## Ba3HfZrO7 (space group Cmcm, No. 63)
MACE-MPA-0 (machine-learned potential) results
bulk modulus: 123 GPa

## Mg2Y3Sc (space group P4/mmm, No. 123)
MACE-MPA-0 (machine-learned potential) results
bulk modulus: 42 GPa

## LaScLu2S6 (space group Pmn2_1, No. 31)
PET-OMAD-S (machine-learned potential) results
bulk modulus: 61 GPa

## LaBrI2 (space group P2_1/m, No. 11)
PBEsol results
bulk modulus: 27 GPa

## NaIrS2 (space group P-3m1)
vdW-DF3-opt2 results
bulk modulus: 78 GPa

## La3BiO3 (space group C2/m, No. 12)
MACE-MPA-0+D3(BJ) (machine-learned potential) results
bulk modulus: 81 GPa

## KAgSe (space group P4/nmm)
PBEsol results
bulk modulus: 31 GPa

## MgAl2Nb6C3 (space group Cm, No. 8)
PET-OMAD-S (machine-learned potential) results
bulk modulus: 147 GPa

## SrCa3Cd4P6 (space group Cm, No. 8)
PET-OMAD-S (machine-learned potential) results
bulk modulus: 56 GPa

## SrMgPt2Zn (space group I-4m2, No. 119)
PBEsol results
bulk modulus: 88 GPa

## La3Pd2CuAl3 (space group P-62m, No. 189)
PBEsol results
bulk modulus: 84 GPa

## Ta5Nb4Pt (space group P4/mmm)
PBEsol results
bulk modulus: 209 GPa

## TaMo2 (space group Fd-3m, No. 227)
PBEsol results
bulk modulus: 250 GPa

## Na2GaAlO4 (space group I-4, No. 82)
PBEsol results
bulk modulus: 76 GPa

## La3IrO7 (space group Cmcm, No. 63)
MACE-MPA-0 (machine-learned potential) results
bulk modulus: 114 GPa

## Be6Mn8Si6O24SeS (space group P23)
HSE06 results
remark: not the ground state
bulk modulus: 123 GPa

## Pd3Se (space group I-4, No. 82)
PET-OMAD-S (machine-learned potential) results
bulk modulus: 152 GPa

## YScCTe (space group P63mc)
PET-OMAD-S (machine-learned potential) results
bulk modulus: 95 GPa

## Hg2MgZnSe4 (space group I-4, No. 82)
PBEsol results
bulk modulus: 53 GPa

## HfCoNiIn (space group F-43m, No. 216)
PBEsol results
bulk modulus: 167 GPa

## CrFe2Ni5 (space group I4/mmm)
PET-OMat-S (machine-learned potential) results
bulk modulus: 172 GPa

## Ti3ZnAl2 (space group P4/mmm)
PBEsol results
bulk modulus: 121 GPa

## CaLa3In8 (space group R3m, No. 160)
MACE-MPA-0 (machine-learned potential) results
bulk modulus: 43 GPa

## MgCd3SeTe3 (space group Pm, No. 6)
PET-OMAD-S+D3(BJ) (machine-learned potential) results
bulk modulus: 45 GPa

## Hf2Ta4NbC7 (space group I4mm, No. 107)
PET-MAD-S 1.6 (machine-learned potential) results
bulk modulus: 246 GPa

## Zn2CdHgTe3Se (space group Cm, No. 8)
SevenNet-0+D3(BJ) (machine-learned potential) results
bulk modulus: 47 GPa

## MoRu3 (space group P6_3/mmc, No. 194)
PBEsol results
bulk modulus: 328 GPa

## Ti7Fe5Co (space group Cm)
EAM (force field) results
bulk modulus: 146 GPa

## TlAlPo2 (space group I4/mcm)
PBEsol results
bulk modulus: 28 GPa

## Hf4SiP (space group P4/mcc, No. 124)
PBEsol results
bulk modulus: 154 GPa

## RhAu2Zn3 (space group P4/mmm, No. 123)
PBEsol results
bulk modulus: 156 GPa

## BaInAgSSe2 (space group Cmcm, No. 63)
MACE-MPA-0 (machine-learned potential) results
bulk modulus: 37 GPa